Relaxed structures from a DFT study of F on O's site next to a vacancy of Be in BeO (P63mc)

They can include metastable forms and reference structures, such as a clean host or a free molecule. Learned potentials proposed many of the starting structures, and made any amorphous part.

A periodic cell (Be149FO149, charge +1, net moment 2 μB), relaxed in r2SCAN:
299
Lattice="13.4541 0 0 -6.727 11.6516 0 0 0 13.1118" pbc="T T T"
Be -0.001 1.571 0.003
Be 2.701 1.57 0.001
Be 5.384 1.552 0.001
Be 8.069 1.552 0.001
Be 10.752 1.57 0.001
Be -1.347 3.89 0.001
Be 1.345 3.89 0.001
Be 4.038 3.875 0.004
Be 6.726 3.869 0.003
Be 9.415 3.875 0.004
Be -2.691 6.212 0.003
Be -0.001 6.216 0.002
Be 2.69 6.212 0.003
Be 5.394 6.177 0.023
Be 8.059 6.177 0.023
Be -4.027 8.567 0.028
Be -1.34 8.552 0.005
Be 1.339 8.552 0.005
Be 4.026 8.567 0.028
Be -5.303 10.935 0.026
Be -2.679 10.882 0.001
Be -0.001 10.878 0.001
Be 2.677 10.882 0.001
Be 5.301 10.935 0.026
O -0.001 1.556 1.65
O 2.689 1.554 1.65
O 10.763 1.554 1.65
O -5.387 10.875 1.634
O -2.695 10.874 1.649
O 2.694 10.874 1.649
O 5.386 10.875 1.634
O 5.38 1.551 1.651
O 8.072 1.551 1.651
O -1.346 3.885 1.651
O 1.345 3.885 1.651
O 4.035 3.88 1.652
O 6.726 3.879 1.653
O 9.418 3.88 1.652
O -2.693 6.214 1.652
O -0.001 6.215 1.651
O 2.691 6.214 1.652
O 5.38 6.202 1.657
O 8.073 6.202 1.657
O -4.035 8.546 1.656
O -1.346 8.545 1.651
O 1.344 8.545 1.651
O 4.034 8.546 1.656
O -0.001 10.874 1.65
O 6.726 8.528 1.801
Be 1.345 0.792 2.191
Be 4.037 0.778 2.189
Be 6.726 0.776 2.188
Be 9.415 0.778 2.189
Be 12.108 0.792 2.191
Be -0.001 3.114 2.188
Be 2.689 3.109 2.189
Be 5.381 3.102 2.19
Be 8.072 3.102 2.19
Be 10.764 3.109 2.189
Be -1.344 5.438 2.188
Be 1.343 5.438 2.188
Be 4.029 5.427 2.192
Be 6.726 5.425 2.198
Be 9.424 5.427 2.192
Be 5.351 7.74 2.186
Be 8.102 7.74 2.186
Be -2.682 7.764 2.191
Be -0.001 7.766 2.189
Be 2.681 7.764 2.191
Be -4.031 10.096 2.195
Be -1.344 10.098 2.189
Be 1.343 10.098 2.189
Be 4.029 10.096 2.195
Be 6.726 10.124 2.179
O 1.344 0.775 3.833
O 4.035 0.776 3.836
O 6.726 0.776 3.836
O 9.418 0.776 3.836
O 12.108 0.775 3.833
O -0.001 3.107 3.836
O 2.689 3.106 3.836
O 5.38 3.105 3.837
O 8.072 3.105 3.837
O 10.764 3.106 3.836
O -1.346 5.438 3.836
O 1.345 5.438 3.836
O 4.034 5.435 3.838
O 6.726 5.433 3.841
O 9.418 5.435 3.838
O -2.691 7.768 3.837
O -0.001 7.768 3.836
O 2.689 7.768 3.837
O 5.377 7.763 3.842
O 8.076 7.763 3.842
O -4.039 10.099 3.835
O -1.347 10.098 3.836
O 1.345 10.098 3.836
O 4.037 10.099 3.835
O 6.726 10.099 3.831
Be -0.001 1.557 4.372
Be 2.692 1.555 4.372
Be 5.382 1.552 4.373
Be 8.071 1.552 4.373
Be 10.76 1.555 4.372
Be -1.346 3.885 4.373
Be 1.345 3.885 4.373
Be 4.035 3.88 4.374
Be 6.726 3.877 4.374
Be 9.418 3.88 4.374
Be -2.689 6.212 4.374
Be -0.001 6.214 4.373
Be 2.688 6.212 4.374
Be 5.379 6.202 4.376
Be 8.073 6.202 4.376
Be -4.029 8.546 4.375
Be -1.344 8.545 4.373
Be 1.342 8.545 4.373
Be 4.028 8.546 4.375
Be 6.726 8.54 4.373
Be -5.376 10.879 4.373
Be -2.688 10.877 4.373
Be -0.001 10.875 4.373
Be 2.686 10.877 4.373
Be 5.375 10.879 4.373
O -0.001 1.554 6.02
O 2.69 1.553 6.021
O 5.381 1.553 6.022
O 8.072 1.553 6.022
O 10.763 1.553 6.021
O -1.346 3.884 6.022
O 1.345 3.884 6.022
O 4.035 3.883 6.022
O 6.726 3.882 6.022
O 9.417 3.883 6.022
O -2.691 6.214 6.022
O -0.001 6.215 6.022
O 2.69 6.214 6.022
O 5.381 6.214 6.023
O 8.072 6.214 6.023
O -4.037 8.545 6.021
O -1.346 8.545 6.022
O 1.345 8.545 6.022
O 4.036 8.545 6.021
O 6.726 8.545 6.02
O -5.383 10.875 6.02
O -2.692 10.875 6.021
O -0.001 10.874 6.022
O 2.691 10.875 6.021
O 5.382 10.875 6.02
Be 1.345 0.781 6.553
Be 4.036 0.778 6.555
Be 6.726 0.776 6.556
Be 9.416 0.778 6.555
Be 12.108 0.781 6.553
Be -0.001 3.11 6.555
Be 2.69 3.108 6.556
Be 5.381 3.105 6.557
Be 8.072 3.105 6.557
Be 10.763 3.108 6.556
Be -1.345 5.438 6.556
Be 1.344 5.438 6.556
Be 4.033 5.435 6.556
Be 6.726 5.433 6.554
Be 9.42 5.435 6.556
Be -2.689 7.766 6.555
Be -0.001 7.767 6.556
Be 2.687 7.766 6.555
Be 5.38 7.766 6.553
Be 8.073 7.766 6.553
Be -4.034 10.099 6.552
Be -1.345 10.098 6.556
Be 1.344 10.098 6.556
Be 4.033 10.099 6.552
Be 6.726 10.099 6.552
O 1.345 0.779 8.205
O 4.035 0.777 8.207
O 6.726 0.777 8.207
O 9.418 0.777 8.207
O 12.108 0.779 8.205
O -0.001 3.108 8.207
O 2.69 3.108 8.207
O 5.381 3.107 8.207
O 8.072 3.107 8.207
O 10.763 3.108 8.207
O -1.346 5.439 8.207
O 1.345 5.439 8.207
O 4.036 5.438 8.207
O 6.726 5.437 8.205
O 9.417 5.438 8.207
O -2.693 7.769 8.207
O -0.001 7.769 8.208
O 2.691 7.769 8.207
O 5.383 7.769 8.208
O 8.069 7.769 8.208
O -4.037 10.099 8.205
O -1.347 10.099 8.207
O 1.345 10.099 8.207
O 4.036 10.099 8.205
O 6.726 10.099 8.211
Be -0.001 1.559 8.737
Be 2.693 1.557 8.737
Be 5.382 1.554 8.74
Be 8.071 1.554 8.74
Be 10.76 1.557 8.737
Be -1.346 3.886 8.739
Be 1.345 3.886 8.739
Be 4.036 3.883 8.739
Be 6.726 3.881 8.739
Be 9.416 3.883 8.739
Be -2.691 6.214 8.739
Be -0.001 6.215 8.74
Be 2.69 6.214 8.739
Be 5.381 6.209 8.733
Be 8.072 6.209 8.733
Be -4.034 8.545 8.732
Be -1.345 8.545 8.739
Be 1.344 8.545 8.739
Be 4.033 8.545 8.732
Be 6.726 8.541 8.724
Be -5.375 10.882 8.724
Be -2.688 10.877 8.738
Be -0.001 10.876 8.74
Be 2.687 10.877 8.738
Be 5.373 10.882 8.724
O -0.001 1.556 10.393
O 2.69 1.555 10.391
O 5.381 1.553 10.392
O 8.072 1.553 10.392
O 10.763 1.555 10.391
O -1.347 3.886 10.392
O 1.345 3.886 10.392
O 4.037 3.885 10.392
O 6.726 3.883 10.393
O 9.416 3.885 10.392
O -2.694 6.217 10.393
O -0.001 6.216 10.393
O 2.693 6.217 10.393
O 5.385 6.214 10.387
O 8.067 6.214 10.387
O -4.04 8.548 10.389
O -1.348 8.545 10.393
O 1.346 8.545 10.393
O 4.039 8.548 10.389
O 6.726 8.557 10.413
O -5.384 10.878 10.391
O -2.694 10.875 10.393
O -0.001 10.874 10.393
O 2.693 10.875 10.393
O 5.383 10.878 10.391
Be 6.726 10.111 10.815
Be 1.348 0.792 10.918
Be 4.037 0.78 10.924
Be 6.726 0.777 10.925
Be 9.415 0.78 10.924
Be 12.105 0.792 10.918
Be -0.001 3.115 10.924
Be 2.691 3.112 10.923
Be 5.381 3.105 10.925
Be 8.072 3.105 10.925
Be 10.762 3.112 10.923
Be -1.346 5.44 10.925
Be 1.345 5.44 10.925
Be 4.035 5.436 10.921
Be 6.726 5.431 10.923
Be 9.417 5.436 10.921
Be -2.691 7.767 10.921
Be -0.001 7.768 10.923
Be 2.689 7.767 10.921
Be 5.385 7.765 10.903
Be 8.068 7.765 10.903
Be -4.032 10.098 10.916
Be -1.345 10.098 10.923
Be 1.343 10.098 10.923
Be 4.03 10.098 10.916
O 5.264 7.686 12.544
O 8.189 7.686 12.544
F 6.726 10.242 12.528
O 1.349 0.787 12.577
O 4.034 0.777 12.578
O 6.726 0.775 12.578
O 9.418 0.777 12.578
O 12.103 0.787 12.577
O -0.001 3.112 12.577
O 2.691 3.112 12.576
O 5.381 3.103 12.578
O 8.072 3.103 12.578
O 10.762 3.112 12.576
O -1.347 5.442 12.578
O 1.346 5.442 12.578
O 4.034 5.432 12.577
O 6.726 5.427 12.581
O 9.418 5.432 12.577
O -2.695 7.771 12.577
O -0.001 7.77 12.577
O 2.694 7.771 12.577
O -4.052 10.103 12.577
O -1.348 10.099 12.578
O 1.347 10.099 12.578
O 4.051 10.103 12.577

A periodic cell (Be149FO149, charge -1), relaxed in r2SCAN:
299
Lattice="13.4541 0 0 -6.727 11.6516 0 0 0 13.1118" pbc="T T T"
Be -0.004 1.553 0.003
Be 2.688 1.554 0.001
Be 8.083 1.561 0.011
Be 10.762 1.555 0.005
Be -1.349 3.883 0.003
Be 1.343 3.883 0.001
Be 4.036 3.885 0.001
Be 6.73 3.885 0.004
Be 9.419 3.883 0.005
Be -2.693 6.212 0.003
Be -0.002 6.213 0.001
Be 2.69 6.215 0.001
Be 5.383 6.215 0.003
Be 8.072 6.212 0.005
Be -4.038 8.543 0.002
Be -1.347 8.543 0.001
Be 1.345 8.545 0.001
Be 4.037 8.547 0.003
Be 6.726 8.545 0.003
Be -5.384 10.875 0.002
Be -2.693 10.875 0.002
Be 2.692 10.878 0.004
Be 5.379 10.877 0.005
O 0.005 1.555 1.649
O 5.383 1.552 1.65
O 10.773 1.561 1.634
O -1.34 3.888 1.649
O 6.711 3.891 1.634
O 9.429 3.89 1.634
O -2.688 6.219 1.649
O 5.377 6.217 1.648
O 4.035 8.54 1.648
O -0.002 10.878 1.65
O 2.688 10.858 1.634
O 2.692 1.554 1.651
O 8.066 1.551 1.66
O 1.346 3.885 1.651
O 4.032 3.884 1.651
O 0.001 6.216 1.651
O 2.689 6.214 1.65
O 8.071 6.215 1.651
O -4.036 8.546 1.652
O -1.345 8.547 1.652
O 1.343 8.542 1.651
O 6.726 8.545 1.651
O -5.381 10.876 1.652
O -2.691 10.876 1.655
O 5.381 10.875 1.651
Be 6.742 0.786 2.089
Be 1.341 0.779 2.188
Be 4.033 0.779 2.185
Be 9.427 0.776 2.245
Be 12.099 0.782 2.198
Be -0.004 3.107 2.188
Be 2.69 3.11 2.187
Be 5.39 3.117 2.183
Be 8.076 3.117 2.245
Be 10.755 3.103 2.191
Be -1.348 5.435 2.188
Be 1.344 5.438 2.186
Be 4.037 5.44 2.186
Be 6.726 5.432 2.196
Be 9.418 5.428 2.198
Be -2.692 7.764 2.188
Be 0.001 7.767 2.187
Be 2.692 7.769 2.186
Be 5.379 7.767 2.189
Be 8.07 7.764 2.189
Be -4.04 10.097 2.188
Be -1.346 10.096 2.185
Be 1.358 10.102 2.183
Be 4.03 10.101 2.196
Be 6.722 10.099 2.189
F 6.589 0.698 3.78
O 9.544 0.693 3.785
O 1.352 0.777 3.837
O 4.031 0.78 3.84
O 12.142 0.776 3.837
O 0.003 3.11 3.836
O 2.69 3.108 3.838
O 5.377 3.098 3.832
O 10.765 3.109 3.829
O 8.062 3.26 3.785
O -1.342 5.44 3.837
O 1.345 5.438 3.836
O 4.032 5.438 3.836
O 6.706 5.468 3.837
O 9.434 5.468 3.836
O -2.688 7.774 3.837
O 0 7.768 3.838
O 2.688 7.765 3.836
O 5.38 7.768 3.837
O 8.073 7.775 3.837
O -4.034 10.1 3.838
O -1.346 10.093 3.84
O 1.334 10.1 3.832
O 4.051 10.066 3.837
O 6.732 10.096 3.837
Be 10.712 1.536 4.358
Be -0.005 1.553 4.371
Be 2.679 1.556 4.374
Be 5.317 1.603 4.404
Be 9.376 3.85 4.358
Be -1.363 3.875 4.368
Be 1.34 3.884 4.371
Be 4.039 3.89 4.371
Be 6.773 3.872 4.364
Be -2.695 6.211 4.371
Be -0.003 6.211 4.371
Be 2.689 6.214 4.371
Be 5.383 6.218 4.373
Be 8.073 6.206 4.364
Be -4.039 8.542 4.371
Be -1.35 8.535 4.374
Be 1.352 8.545 4.371
Be 4.04 8.545 4.373
Be 6.725 8.544 4.37
Be 0.01 10.796 4.404
Be -5.386 10.876 4.371
Be -2.696 10.873 4.377
Be 2.703 10.922 4.365
Be 5.374 10.881 4.364
O 0.003 1.555 6.025
O 2.69 1.554 6.024
O 5.376 1.552 6.012
O 10.765 1.555 6.025
O -1.345 3.885 6.022
O 1.345 3.885 6.023
O 4.035 3.884 6.022
O 6.719 3.889 6.026
O 9.419 3.886 6.025
O -2.689 6.217 6.025
O 0 6.215 6.023
O 2.689 6.214 6.023
O 5.377 6.217 6.027
O 8.071 6.216 6.022
O -4.037 8.545 6.023
O -1.346 8.545 6.024
O 1.344 8.545 6.022
O 4.035 8.54 6.027
O 6.726 8.545 6.023
O -5.382 10.875 6.023
O -2.693 10.875 6.024
O -0.005 10.873 6.012
O 2.691 10.866 6.026
O 5.381 10.874 6.022
O 8.06 1.547 6.183
Be 9.377 0.801 6.525
Be 12.093 0.782 6.548
Be 8.072 3.062 6.525
Be 10.747 3.099 6.545
Be 9.414 5.422 6.548
Be 1.34 0.778 6.557
Be 4.037 0.777 6.561
Be 6.768 0.802 6.559
Be -0.007 3.107 6.553
Be 2.691 3.109 6.556
Be 5.397 3.113 6.555
Be -1.35 5.433 6.553
Be 1.344 5.437 6.556
Be 4.038 5.438 6.555
Be 6.729 5.428 6.551
Be -2.693 7.764 6.557
Be 0.001 7.768 6.556
Be 2.691 7.77 6.555
Be 5.379 7.767 6.557
Be 8.07 7.762 6.553
Be -4.04 10.097 6.557
Be -1.346 10.1 6.561
Be 1.357 10.11 6.555
Be 4.028 10.106 6.551
Be 6.72 10.1 6.553
O 1.345 0.776 8.209
O 4.03 0.776 8.209
O 6.701 0.763 8.237
O 9.434 0.766 8.236
O 12.113 0.776 8.209
O 0 3.108 8.208
O 2.689 3.107 8.208
O 5.379 3.105 8.21
O 8.07 3.128 8.236
O 10.763 3.108 8.21
O -1.346 5.438 8.208
O 1.344 5.438 8.208
O 4.034 5.437 8.208
O 6.724 5.442 8.21
O 9.419 5.443 8.209
O -2.692 7.769 8.209
O -0.002 7.767 8.208
O 2.689 7.767 8.208
O 5.381 7.768 8.21
O 8.072 7.769 8.208
O -4.038 10.098 8.209
O -1.35 10.095 8.209
O 1.341 10.098 8.21
O 4.038 10.094 8.21
O 6.727 10.098 8.208
Be 10.758 1.55 8.739
Be -0.005 1.553 8.739
Be 2.688 1.554 8.741
Be 5.382 1.551 8.747
Be 8.075 1.556 8.707
Be -1.353 3.881 8.738
Be 1.342 3.883 8.74
Be 4.038 3.882 8.74
Be 6.734 3.884 8.741
Be 9.411 3.882 8.739
Be -2.694 6.212 8.739
Be -0.003 6.213 8.74
Be 2.69 6.215 8.741
Be 5.383 6.214 8.74
Be 8.072 6.212 8.738
Be -4.038 8.543 8.741
Be -1.347 8.543 8.741
Be 1.344 8.548 8.74
Be 4.036 8.547 8.74
Be 6.726 8.545 8.74
Be -5.385 10.875 8.741
Be -2.692 10.875 8.742
Be -0.003 10.878 8.747
Be 2.693 10.883 8.741
Be 5.378 10.877 8.738
O 0.001 1.554 10.392
O 2.689 1.554 10.394
O 5.375 1.555 10.401
O 8.07 1.553 10.393
O 10.767 1.555 10.397
O -1.344 3.886 10.391
O 1.345 3.885 10.392
O 4.033 3.885 10.392
O 6.721 3.887 10.399
O 9.42 3.887 10.398
O -2.69 6.216 10.392
O 0 6.215 10.392
O 2.689 6.214 10.393
O 5.379 6.215 10.393
O 8.071 6.216 10.392
O -4.037 8.545 10.393
O -1.347 8.544 10.394
O 1.344 8.542 10.392
O 4.035 8.543 10.393
O 6.726 8.545 10.393
O -5.382 10.875 10.393
O -2.693 10.875 10.394
O -0.003 10.87 10.401
O 2.69 10.869 10.399
O 5.382 10.874 10.392
Be 1.342 0.778 10.927
Be 4.035 0.778 10.928
Be 6.732 0.781 10.923
Be 9.415 0.78 10.923
Be 12.106 0.778 10.928
Be -0.003 3.107 10.926
Be 2.69 3.108 10.926
Be 5.381 3.11 10.927
Be 8.073 3.104 10.923
Be 10.762 3.107 10.927
Be -1.347 5.436 10.926
Be 1.344 5.438 10.926
Be 4.036 5.438 10.926
Be 6.727 5.437 10.928
Be 9.417 5.436 10.928
Be -2.692 7.766 10.927
Be 0 7.767 10.926
Be 2.691 7.768 10.926
Be 5.38 7.768 10.927
Be 8.071 7.766 10.928
Be -4.038 10.098 10.927
Be -1.346 10.098 10.928
Be 1.347 10.098 10.927
Be 4.035 10.099 10.928
Be 6.724 10.099 10.928
O 1.346 0.777 12.578
O 4.033 0.776 12.58
O 6.726 0.777 12.582
O 9.418 0.777 12.575
O 12.112 0.775 12.575
O 0 3.107 12.576
O 2.689 3.107 12.578
O 5.376 3.107 12.576
O 8.072 3.108 12.575
O 10.766 3.11 12.572
O -1.345 5.439 12.576
O 1.344 5.438 12.577
O 4.035 5.438 12.577
O 6.726 5.441 12.575
O 9.417 5.442 12.575
O -2.692 7.769 12.578
O -0.002 7.768 12.578
O 2.69 7.767 12.577
O 5.381 7.768 12.577
O 8.072 7.769 12.578
O -4.037 10.099 12.579
O -1.348 10.097 12.58
O 1.342 10.095 12.576
O 4.038 10.096 12.575
O 6.727 10.098 12.578
Be 5.379 1.558 13.102
Be 0.002 10.872 13.102

A periodic cell (Be149FO149, charge +1, net moment 2 μB), relaxed in HSEsol:
299
Lattice="13.3585 0 0 -6.6792 11.5688 0 0 0 13.0094" pbc="T T T"
Be 5.344 1.54 0.001
Be 8.011 1.54 0.001
Be -0.001 1.562 0.002
Be 2.681 1.56 0.001
Be 10.675 1.56 0.001
Be 4.008 3.848 0.003
Be 6.678 3.837 0.004
Be 9.348 3.848 0.003
Be -1.338 3.863 0.001
Be 1.335 3.863 0.001
Be 5.355 6.12 0.03
Be 8 6.12 0.03
Be -2.674 6.169 0.004
Be -0.001 6.172 0.001
Be 2.671 6.169 0.004
Be -3.992 8.512 0.032
Be -1.332 8.488 0.004
Be 1.33 8.488 0.004
Be 3.989 8.512 0.032
Be -2.66 10.806 0.001
Be -0.001 10.799 0.001
Be 2.658 10.806 0.001
Be -5.267 10.86 0.023
Be 5.265 10.86 0.023
O -0.001 1.545 1.636
O 2.669 1.542 1.637
O 5.341 1.539 1.638
O 8.014 1.539 1.638
O 10.686 1.542 1.637
O 6.678 3.849 1.641
O -1.338 3.857 1.638
O 1.335 3.857 1.638
O 4.005 3.851 1.639
O 9.351 3.851 1.639
O -2.675 6.17 1.64
O -0.001 6.171 1.639
O 2.672 6.17 1.64
O 5.341 6.154 1.647
O 8.015 6.154 1.647
O -4.007 8.485 1.645
O -1.337 8.484 1.638
O 1.335 8.484 1.638
O 4.004 8.485 1.645
O -5.35 10.798 1.62
O -2.677 10.796 1.636
O -0.001 10.796 1.638
O 2.675 10.796 1.636
O 5.347 10.798 1.62
O 6.678 8.459 1.75
Be 1.335 0.785 2.173
Be 4.008 0.772 2.171
Be 6.678 0.769 2.171
Be 9.348 0.772 2.171
Be 12.021 0.785 2.173
Be -0.001 3.092 2.171
Be 2.669 3.086 2.172
Be 5.341 3.079 2.173
Be 8.015 3.079 2.173
Be 10.687 3.086 2.172
Be -1.335 5.399 2.171
Be 1.333 5.399 2.171
Be 3.998 5.387 2.177
Be 6.678 5.383 2.184
Be 9.358 5.387 2.177
Be -2.663 7.708 2.176
Be -0.001 7.711 2.171
Be 2.661 7.708 2.176
Be 5.311 7.682 2.168
Be 8.044 7.682 2.168
Be -4.003 10.025 2.179
Be -1.335 10.026 2.171
Be 1.333 10.026 2.171
Be 4.001 10.025 2.179
Be 6.678 10.049 2.157
O 1.334 0.769 3.803
O 4.005 0.77 3.806
O 6.678 0.77 3.807
O 9.351 0.77 3.806
O 12.022 0.769 3.803
O -0.001 3.084 3.806
O 2.669 3.083 3.807
O 5.341 3.082 3.808
O 8.014 3.082 3.808
O 10.687 3.083 3.807
O -1.337 5.399 3.807
O 1.334 5.399 3.807
O 4.005 5.395 3.81
O 6.678 5.394 3.813
O 9.351 5.395 3.81
O -2.672 7.712 3.808
O -0.001 7.713 3.807
O 2.67 7.712 3.808
O 5.339 7.707 3.807
O 8.017 7.707 3.807
O -4.011 10.027 3.805
O -1.338 10.026 3.806
O 1.335 10.026 3.806
O 4.008 10.027 3.805
O 6.678 10.024 3.793
Be -0.001 1.545 4.337
Be 2.672 1.543 4.338
Be 5.343 1.541 4.338
Be 8.013 1.541 4.338
Be 10.684 1.543 4.338
Be 6.678 3.849 4.341
Be -1.337 3.857 4.338
Be 1.334 3.857 4.338
Be 4.005 3.852 4.34
Be 9.35 3.852 4.34
Be -2.671 6.168 4.34
Be -0.001 6.17 4.339
Be 2.668 6.168 4.34
Be 5.34 6.16 4.342
Be 8.015 6.16 4.342
Be -4.004 8.483 4.34
Be -1.335 8.484 4.339
Be 1.332 8.484 4.339
Be 4.001 8.483 4.34
Be 6.678 8.478 4.335
Be -5.341 10.799 4.337
Be -2.67 10.799 4.338
Be -0.001 10.798 4.338
Be 2.667 10.799 4.338
Be 5.339 10.799 4.337
O -0.001 1.543 5.973
O 2.67 1.542 5.974
O 5.342 1.541 5.975
O 8.014 1.541 5.975
O 10.686 1.542 5.974
O -1.337 3.857 5.975
O 1.334 3.857 5.975
O 4.006 3.856 5.976
O 6.678 3.854 5.976
O 9.35 3.856 5.976
O -2.673 6.17 5.976
O -0.001 6.171 5.976
O 2.67 6.17 5.976
O 5.342 6.17 5.977
O 8.014 6.17 5.977
O -4.01 8.484 5.975
O -1.337 8.484 5.976
O 1.335 8.484 5.976
O 4.007 8.484 5.975
O 6.678 8.485 5.972
O -5.346 10.797 5.973
O -2.674 10.797 5.974
O -0.001 10.797 5.975
O 2.671 10.797 5.974
O 5.344 10.797 5.973
Be 1.335 0.775 6.501
Be 4.007 0.772 6.504
Be 6.678 0.771 6.505
Be 9.349 0.772 6.504
Be 12.021 0.775 6.501
Be -0.001 3.088 6.504
Be 2.67 3.086 6.504
Be 5.342 3.083 6.505
Be 8.014 3.083 6.505
Be 10.686 3.086 6.504
Be -1.336 5.399 6.505
Be 1.334 5.399 6.505
Be 4.004 5.397 6.505
Be 6.678 5.395 6.503
Be 9.352 5.397 6.505
Be -2.671 7.712 6.504
Be -0.001 7.712 6.505
Be 2.668 7.712 6.504
Be 5.341 7.711 6.501
Be 8.015 7.711 6.501
Be -4.007 10.027 6.501
Be -1.336 10.026 6.504
Be 1.333 10.026 6.505
Be 4.004 10.027 6.501
Be 6.678 10.027 6.5
O 1.335 0.774 8.141
O 4.006 0.772 8.143
O 6.678 0.771 8.144
O 9.35 0.772 8.143
O 12.021 0.774 8.141
O -0.001 3.087 8.143
O 2.671 3.087 8.143
O 5.342 3.085 8.144
O 8.014 3.085 8.144
O 10.685 3.087 8.143
O -1.338 5.401 8.144
O 1.335 5.401 8.144
O 4.007 5.4 8.144
O 6.678 5.398 8.142
O 9.349 5.4 8.144
O -2.675 7.714 8.144
O -0.001 7.714 8.145
O 2.672 7.714 8.144
O 5.344 7.715 8.145
O 8.011 7.715 8.145
O -4.009 10.028 8.142
O -1.338 10.027 8.144
O 1.335 10.027 8.144
O 4.006 10.028 8.142
O 6.678 10.028 8.147
Be -0.001 1.549 8.667
Be 2.673 1.547 8.668
Be 5.343 1.543 8.671
Be 8.013 1.543 8.671
Be 10.682 1.547 8.668
Be -1.338 3.859 8.671
Be 1.335 3.859 8.671
Be 4.007 3.856 8.671
Be 6.678 3.853 8.671
Be 9.349 3.856 8.671
Be -2.673 6.17 8.671
Be -0.001 6.171 8.672
Be 2.67 6.17 8.671
Be 5.342 6.165 8.665
Be 8.013 6.165 8.665
Be -4.006 8.485 8.664
Be -1.336 8.485 8.671
Be 1.334 8.485 8.671
Be 4.003 8.485 8.664
Be 6.678 8.483 8.654
Be -5.337 10.806 8.655
Be -2.67 10.8 8.669
Be -0.001 10.799 8.671
Be 2.667 10.8 8.669
Be 5.334 10.806 8.655
O -0.001 1.547 10.311
O 2.671 1.546 10.31
O 5.342 1.542 10.311
O 8.014 1.542 10.311
O 10.684 1.546 10.31
O -1.338 3.86 10.311
O 1.335 3.86 10.311
O 4.008 3.859 10.311
O 6.678 3.856 10.312
O 9.348 3.859 10.311
O -2.677 6.173 10.313
O -0.001 6.172 10.312
O 2.674 6.173 10.313
O 5.347 6.173 10.309
O 8.008 6.173 10.309
O -4.015 8.487 10.311
O -1.34 8.485 10.313
O 1.337 8.485 10.313
O 4.012 8.487 10.311
O 6.678 8.499 10.329
O -5.345 10.803 10.309
O -2.676 10.798 10.312
O -0.001 10.797 10.312
O 2.673 10.798 10.312
O 5.342 10.803 10.309
Be 6.678 10.045 10.729
Be 1.338 0.789 10.832
Be 4.008 0.775 10.838
Be 6.678 0.771 10.839
Be 9.348 0.775 10.838
Be 12.018 0.789 10.832
Be -0.001 3.095 10.838
Be 2.672 3.091 10.837
Be 5.342 3.083 10.839
Be 8.014 3.083 10.839
Be 10.684 3.091 10.837
Be -1.337 5.402 10.84
Be 1.335 5.402 10.84
Be 4.007 5.398 10.837
Be 6.678 5.392 10.839
Be 9.349 5.398 10.837
Be -2.673 7.713 10.837
Be -0.001 7.713 10.839
Be 2.67 7.713 10.837
Be 5.35 7.713 10.807
Be 8.006 7.713 10.807
Be -4.003 10.028 10.83
Be -1.336 10.027 10.838
Be 1.333 10.027 10.838
Be 4.001 10.028 10.83
F 6.678 10.176 12.425
O 1.339 0.784 12.478
O 4.004 0.772 12.479
O 6.678 0.769 12.479
O 9.351 0.772 12.479
O 12.017 0.784 12.478
O -0.001 3.092 12.479
O 2.671 3.091 12.478
O 5.341 3.081 12.48
O 8.015 3.081 12.48
O 10.685 3.091 12.478
O -1.339 5.405 12.48
O 1.337 5.405 12.48
O 4.009 5.396 12.481
O 6.678 5.385 12.484
O 9.347 5.396 12.481
O 5.242 7.636 12.456
O 8.114 7.636 12.456
O -2.683 7.718 12.481
O -0.001 7.715 12.479
O 2.68 7.718 12.481
O -4.025 10.032 12.479
O -1.34 10.027 12.48
O 1.337 10.027 12.48
O 4.022 10.032 12.479
